DFT (PBEsol) run on Ca1 Mg5 Se6(010) surface (C2/m, no. 12), 17.6 Å slab finished: surface energy = 0.88 J/m²
DFT (r2SCAN) run on Ba1 In5 Rh2, (010) film, ≈8-Å-thick layer with the outermost In substituted by Zn, indices in the ordered crystal's lattice basis finished: density of states within about 0.2 eV of the Fermi level = 0.576 states/eV per atom
DFT (r2SCAN) run on Ag3 Cu1(11-20) surface (R-3m, no. 166), 4.2 Å slab finished: work function = 4.21 eV
DFT (PBEsol) run on Ge1 Mn1 Ti1 (Ima2, no. 46) finished: lattice constant a = 7.140 Å, lattice constant b = 10.92 Å, lattice constant c = 6.326 Å
DFT (r2SCAN) run on Ga2 Rh2 Sr1(010) surface (Fddd, no. 70), 7.8 Å slab finished: surface energy = 1.43 J/m²
DFT (PBEsol) run on Bi1 Br1 Sr4 Te2(100) surface (I4/mmm, no. 139), 9.9 Å slab finished: electron affinity = 2.59 eV
PET-OMat-S (machine-learned potential) run on Mo2 Nb1 W3 (P4/mmm, no. 123), neutral vacant Mo site, pure-element reservoirs, 24-atom supercell finished: defect formation energy = 3.39 eV
DFT (PBEsol) run on Al1 Ge1 P1 Sr2 (P2_1/m, no. 11) (remark: without LO-TO splitting) finished: top optical phonon = 463 cm⁻¹
MACE-MPA-0 (machine-learned potential) run on Au2 Nb1 Zr5 (P-4m2, no. 115) finished: shear modulus (Hill average) = 46.15 GPa, Young's modulus (Hill average) = 124.2 GPa, highest zone-centre vibration of the computed cell = 179.3 cm⁻¹, energy of mixing from Nb3Au and Zr3Au in the Pm-3n structure = 22.56 meV/atom, Poisson's ratio (Hill average) = 0.346, longitudinal speed of sound in a polycrystal = 4.482 km/s
PBEsol+D3 run on Al5 N1 P4 (I-4, no. 82) finished: computed widest gap near the Fermi level = 1.358 eV, computed gap between filled and empty levels = 1.358 eV
PET-MAD-S 1.6 (machine-learned potential) run on F2 H1 Tl1 (I4/mcm, no. 140) finished: energy of formation = -1.84 eV per atom
DFT (PBEsol) run on Ge2 Ni6 Si1(10-10) surface (P-62m, no. 189), 11.1 Å slab finished: mean distance to the nearest neighbour = 2.322 Å, distance between the film's outermost nuclei = 9.411 Å, shortest distance between two atoms = 2.263 Å
DFT (r2SCAN) run on MgSiO3 post-perovskite(110) surface (Cmcm, no. 63), 5.2 Å slab finished: ionization potential = 7.05 eV
hybrid DFT (HSE06) run on SrMg2Ir4Si4 (I-42m), neutral Ir vacancy, 33-atom cell finished: density of states within about 0.4 eV of the Fermi level = 0.276 states/eV per atom
rVV10 run on Cr2 Te6 Ti1 (C2/m, no. 12) finished: density of states within about 0.4 eV of the Fermi level = 0.473 states/eV per atom, spin polarisation near the Fermi level = 33.11 %, largest spin moment on one atom = 2.768 μB
HISS run on Ba2 Ni2 Rh1(10-10) surface (R-3m, no. 166), 3.7 Å slab (remark: doubtful: a label or description may not fit the structure that was computed) finished: density of states within about 0.2 eV of the Fermi level = 0.523 states/eV per atom, spin polarisation near the Fermi level = 29.20 %, largest spin moment on one atom = 0.980 μB